DFT results

formula; space group; functional; remark; result
Sb2Se2S; C2/m; PET-OMAD-S+D3(BJ) (machine-learned potential); -; maximum zone-centre phonon frequency ω_max of the modelled cell 220.3 1/cm
Ga5 N3 O3; Pmm2; r²SCAN+D3(BJ); -; maximum zone-centre phonon frequency ω_max of the modelled cell 859.9 1/cm
Mo3 Ta1; Immm; PET-OMat-S (machine-learned potential); -; maximum zone-centre phonon frequency ω_max of the modelled cell 250.4 1/cm
Cd1 Hg1 S4 Se2 Zn4; Cm; hybrid DFT (HSE06); -; "maximum zone-centre phonon frequency ω_max of the modelled cell 307.7 1/cm; ΔE_mix vs. Imm2 HgZn2S2Se and Imm2 CdZn2S2Se -0.277 meV/atom"
Ge1 Li1 Na1 Pb1 S4; I-4; hybrid DFT (HSE06); -; maximum zone-centre phonon frequency ω_max of the modelled cell 395.9 1/cm
strontium arsenide; P-3m1; hybrid DFT (HSE06); doubtful: it relaxed to a cell whose proportions differ from the given one's by over 8%; maximum zone-centre phonon frequency ω_max of the modelled cell 169.8 1/cm
Co1 Cu2 Ni1; C2/m; EAM (force field); -; "maximum zone-centre phonon frequency ω_max of the modelled cell 304.1 1/cm; ΔE_mix vs. R-3m CoNi3 and R-3m CoCu3 14.30 meV/atom"
Br2 Cl2 Ge1 Na2; Cmmm; hybrid DFT (HSE06); -; maximum zone-centre phonon frequency ω_max of the modelled cell 205.8 1/cm
KLiNb2O6; R3; DFT (r2SCAN); -; maximum zone-centre phonon frequency ω_max of the modelled cell 918.3 1/cm
BaSr3Ca2O6; C2/m; DFT (r2SCAN); -; maximum zone-centre phonon frequency ω_max of the modelled cell 419.0 1/cm
Ba3 Ge4 Mg5; P-43m; DFT (LDA); -; maximum zone-centre phonon frequency ω_max of the modelled cell 223.6 1/cm
Br2 Cl2 Li2 Mg1; Cmmm; DFT (r2SCAN); -; "maximum zone-centre phonon frequency ω_max of the modelled cell 351.8 1/cm; ΔE_mix vs. Cmmm Li2MgBr4 and Cmmm Li2MgCl4 9.994 meV/atom"